According to r2SCAN+rVV10, the Fm-3m TbTe(100)/P4_12_12 SiO2(001) interface (remark: this method failed a lab check: work of separation) has a work of separation (WoS) of 0.82 J/m^2.
According to r2SCAN+rVV10, R-3c InBO3(10-14) on P41212 SiO2(001) has a work of separation (WoS) of 1.19 J/m^2.